DFT results

MnGe4Se5 (100) surface in I4, d_slab = 8.7 Å by HSE06 -> net magnetic moment μ 0.50 μB/atom
NbFe4Pt5 (101) surface in P4/mmm, d_slab = 10.8 Å by r2SCAN -> net magnetic moment μ 1.48 μB/atom
Pt6Ni2Al (001) surface in C2/m, d_slab = 7.7 Å by r²SCAN+rVV10 -> net magnetic moment μ 0.31 μB/atom
Mn5Fe2 (001) surface in C2/c, d_slab = 9.4 Å by PBEsol (remark: doubtful) -> net magnetic moment μ 0.18 μB/atom
MnFe2PtNi2 in P4mm, (110) surface, 5.6 Å film by HSE06 (remark: not the ground state; doubtful: the cells may be in different spin or electronic states, so their differences needn't come from the stated change) -> net magnetic moment μ 2.13 μB/atom
Hf5Cr3Zn4N4 in Cm by r2SCAN -> net magnetic moment μ 0.46 μB/atom
WCr3, (110) thin film, approximately 8 Å thick, with Fe on the outermost Cr sites by LDA -> net magnetic moment μ 0.63 μB/atom
L12 VPd3 (111) surface, d_slab = 8.9 Å by r2SCAN -> net magnetic moment μ 0.47 μB/atom